Calculated properties

low-density a-InGaZnO4 model with ρ = 5.24 g·cm⁻³, In atom (bonded to 5 O; 2.62 Å from the defect) at an O vacancy holding two H (charge +2; as one H on metal and a hydroxyl; the missing O was bonded to 2 In and 2 Zn; nearest metals Zn at 1.9 Å, Zn at 2.0 Å, In at 2.3 Å, In at 2.7 Å and Ga at 3.5 Å) by DFT-r2SCAN (remark: such values missed their lab check, which had only other elements; a learned potential made the glass; the sign means little, as η is near 1) => ¹¹⁵In NQCC (C_Q) -390 MHz, asymmetry parameter of the nuclear quadrupole interaction 0.99